Calculated properties

Calculations on HCO(a) → CO(a) + H(a) on CoSi(100)-Co/Si with harmonic transition-state theory on RPBE//rev-vdW-DF2 (remark: the saddle is mainly another motion than the bond's breaking) yield a log₁₀ of the forward rate constant kf (s⁻¹) at 200 °C of 10.1, a log₁₀ of the forward rate constant kf (s⁻¹) at 300 °C of 10.7, a log₁₀ of the forward rate constant kf (s⁻¹) at 400 °C of 11.2 and a log10 of the backward rate constant in site⁻¹ s⁻¹ at 300 °C and unit coverages of 1.1.
Calculations on the dissociative (e,2e) reaction of gas-phase TaH5 leading to neutral TaH4 and the H⁺ ion with PBE0-D3(BJ)//ωB97X-D3(BJ) (remark: not checked against measurements) yield a thermodynamic energy threshold E_thr at 0 K of 16.23 eV.
Calculations on an ordered alloy with Y on 1 of 6 Al sites in AlN (P63mc) (wurtzite structure, neutral Al5YN6 cell of symmetry P31m, in shear on (10-10) along [-12-10], other stresses relaxed) with RPBE yield a shear stress (true) at 21% applied shear strain of 13.4 GPa, a shear stress (true) at 24.5% applied shear strain of 14.0 GPa, a shear stress (true) at 28% applied shear strain of 14.1 GPa and a shear stress (true) at 31.5% applied shear strain of 13.6 GPa.
With RPBE//rev-vdW-DF2, we obtain for HI* + Br* → HBr* + I* on W(110) an activation energy Ea (reference: reactants adsorbed separately) of 0.24 eV.
With scalar-relativistic r2SCAN, we obtain for a single gas-phase pair of neutral Al and Cu atoms (lowest electronic state found, relative to the separate atoms) (remark: not checked against measurements) an interaction energy ΔE_int at 1.8 Å of -0.756 eV and an interaction energy ΔE_int at 2 Å of -2.015 eV.
Calculations on the dissociation of adsorbed MoO2F into adsorbed MoO2 and F on C-precovered Mo(110) (7.1 C atoms per nm²) (1.12 nm² cell) with RPBE//rev-vdW-DF2 (remark: the layer has a lower arrangement that the search missed; the barrier may be too high, as the path starts above the reactants' lowest state; the surface itself rearranges; the search may have missed a lower arrangement of the layer; may include a further rebuilding of the surface; DFT didn't follow the whole path) yield a transition-state energy relative to that on the clean surface, both referenced to the gas phase of -0.68 eV.
With r2SCAN+rVV10, we obtain for initially bare (110)-oriented rutile TiO2 after a surface uptake of 0.9 × 10¹⁴ HBr/cm² (1.15 nm² cell) (remark: sensitive to the slab's thickness) a highest occupied state of the slab's upper half relative to the vacuum level of -7.65 eV and a lowest unoccupied eigenvalue of the upper half of the slab, aligned to the vacuum level of -5.38 eV.
With r²SCAN, we obtain for a Ga atom (bonded to 5 O; 3.95 Å from the defect) at an O vacancy (charge 0; the missing O was bonded to 2 In and 2 Ga; nearest metals Ga at 1.5 Å, In at 1.9 Å, In at 2.3 Å, Ga at 2.5 Å and Ga at 3.4 Å) in amorphous In-Ga-O with In:Ga = 1:2 (remark: not checked against measurements; a learned potential made the glass; with the core hole its sign may differ) a Ga 1s binding energy shift in the initial-state approximation, relative to the Ga mean in the pristine film of -0.15 eV and a change in the atom's initial-state Ga 1s binding energy on introducing the defect of -0.06 eV.